Calculated properties

Compound & Symmetry & Functional & Remark & Enthalpy of mixing ΔH$_{mix}$ from the I$\bar{4}$2d end members CdGeP$_{2}$ and PbGeP$_{2}$ [meV per atom] \\
\hline
CdGe$_{2}$P$_{4}$Pb & I$\bar{4}$ & HSEsol & doubtful: the cell and its end members may not have kept one structure & 83.55 \\